Computed values

tetragonal MgSnO2 (space group No. 99) by PBE+D3(BJ) → cell parameter a 3.854 angstrom, cell length c 4.590 angstrom, crystal density 4.262 g/cm^3, average nearest-neighbor distance 2.054 angstrom
monoclinic ordered Hf0.5Zr0.5GeO4 (space group No. 6) by SevenNet-l3i5 (machine-learned potential) → B_0 88 GPa